Computed values

1. ordered In0.2Al0.8N (space group I-4, #82): r2SCAN density 4.30 g/cm³, energy above competing phases 54 meV/atom, cohesive energy 5.34 eV/atom
2. Sc7In3S12 (space group P-1, #2): PBEsol density 3.75 g/cm³, energy above competing phases 15 meV/atom
3. Sr3Ca3RhPd2 (space group P-62m): r2SCAN density 4.47 g/cm³, energy above competing phases 11 meV/atom, cohesive energy 3.24 eV/atom, states at Fermi level 0.40 per eV per atom
4. Sr4NiPd3B4N4 (space group P-42m, #111): r2SCAN density 5.97 g/cm³, energy above competing phases 30 meV/atom, cohesive energy 5.20 eV/atom, states at Fermi level 0.06 per eV per atom
5. Nd3GdAl4O12 (space group Pm): r2SCAN density 7.01 g/cm³, energy above competing phases 4 meV/atom
6. orthorhombic Cr3C2: r2SCAN density 6.71 g/cm³, energy above competing phases -4 meV/atom, cohesive energy 5.14 eV/atom, states at Fermi level 0.47 per eV per atom; vs observed: density 6.68 g/cm³ (288 to 298 K), cohesive energy 5.59 eV per atom (from measured formation heat and elemental cohesive energies)
7. GdGa18B5N24 (space group P1, #1): r2SCAN density 5.74 g/cm³, energy above competing phases 204 meV/atom, cohesive energy 4.84 eV/atom
8. Mg3In4Se9 (space group C2): r²SCAN+rVV10 density 4.62 g/cm³, energy above competing phases 27 meV/atom, cohesive energy 3.48 eV/atom
9. Lu5MgAl5SiO18 (space group P21, #4): r2SCAN density 7.74 g/cm³, energy above competing phases 58 meV/atom, cohesive energy 6.71 eV/atom
10. CuMg32V7O40 (space group P4/m, #83): r²SCAN+U density 4.02 g/cm³, energy above competing phases 43 meV/atom
11. ThCoGe (space group P63/mmc, #194): r2SCAN density 10.11 g/cm³, energy above competing phases 39 meV/atom, cohesive energy 5.42 eV/atom, states at Fermi level 0.62 per eV per atom
12. YSi3 (space group I4/mmm, #139): r2SCAN density 4.07 g/cm³, energy above competing phases 161 meV/atom, cohesive energy 4.85 eV/atom, states at Fermi level 0.34 per eV per atom
13. Cs4Ag2TaSbTe8 (space group C2, #5): r²SCAN+rVV10 density 5.35 g/cm³, energy above competing phases 32 meV/atom, cohesive energy 3.20 eV/atom
14. Sr2Nb2SiO7 (space group Pca21, #29): r2SCAN density 5.15 g/cm³, energy above competing phases 22 meV/atom, cohesive energy 6.44 eV/atom
15. Ba4In3TcO12 (space group Im-3m, #229): r2SCAN density 6.71 g/cm³, energy above competing phases -20 meV/atom, cohesive energy 5.10 eV/atom
16. SbB7O12 (space group P1, #1): r2SCAN density 2.74 g/cm³, energy above competing phases 30 meV/atom, cohesive energy 6.38 eV/atom
17. Cu3Sn (space group P4/nmm): r2SCAN density 8.26 g/cm³, cohesive energy 3.62 eV/atom, states at Fermi level 0.379 per eV per atom; vs observed: Cu3Sn (phase not stated): density 8.9 g/cm³ (298 K)
18. Pd5Cd (space group C2/m, #12): r2SCAN density 11.47 g/cm³, energy above competing phases 18 meV/atom, cohesive energy 3.78 eV/atom, states at Fermi level 1.00 per eV per atom
19. Pt7Al (space group Fm-3m, #225): r2SCAN density 19.20 g/cm³, energy above competing phases 27 meV/atom, cohesive energy 5.77 eV/atom, states at Fermi level 1.16 per eV per atom
20. CsTa68S8 (space group Cmmm): r2SCAN density 14.79 g/cm³, energy above competing phases 23 meV/atom, cohesive energy 7.57 eV/atom, states at Fermi level 0.97 per eV per atom
21. Ti4Au2C3 (space group P-3m1): r2SCAN density 9.02 g/cm³, cohesive energy 6.21 eV/atom, states at Fermi level 0.434 per eV per atom
22. Ra4Nb6O13 (space group I4mm, #107): r2SCAN density 8.20 g/cm³, energy above competing phases 24 meV/atom, cohesive energy 6.34 eV/atom, states at Fermi level 0.19 per eV per atom
23. VO[BO2F(OH)] (space group P-1, #2): r²SCAN+U+rVV10 density 2.70 g/cm³, energy above competing phases 94 meV/atom
24. AcCu8In7O16 (space group Cmcm): HSE06 density 6.47 g/cm³, energy above competing phases 31 meV/atom
25. Li3Rh3Pd2In2 (space group R-3m, #166): r2SCAN density 8.78 g/cm³, energy above competing phases 57 meV/atom, cohesive energy 3.79 eV/atom, states at Fermi level 0.53 per eV per atom
26. Sc2ZrGe5Te (space group Pmmn, #59): r2SCAN density 6.16 g/cm³, energy above competing phases 67 meV/atom, cohesive energy 4.61 eV/atom, states at Fermi level 0.35 per eV per atom
27. Sr3AlP3 (space group P63/m, #176): r2SCAN density 3.02 g/cm³, cohesive energy 3.93 eV/atom
28. Ca4PdSe3 (space group R-3m, #166): r²SCAN+rVV10 density 4.09 g/cm³, energy above competing phases 88 meV/atom, cohesive energy 4.50 eV/atom
29. Ge2Si5H2 (space group Pm): r²SCAN+D4 density 2.35 g/cm³, energy above competing phases 38 meV/atom
30. Ba9Zn8C48 (space group P-6m2, #187): r²SCAN+rVV10 density 3.95 g/cm³, energy above competing phases 66 meV/atom, cohesive energy 6.31 eV/atom, states at Fermi level 0.31 per eV per atom
31. ZrZnAl22As24 (space group P3m1, #156): r2SCAN density 3.81 g/cm³, energy above competing phases 40 meV/atom, cohesive energy 3.83 eV/atom
32. LiTiPt2 (space group Fm-3m, #225): PBEsol density 13.14 g/cm³, energy above competing phases 46 meV/atom, states at Fermi level 0.67 per eV per atom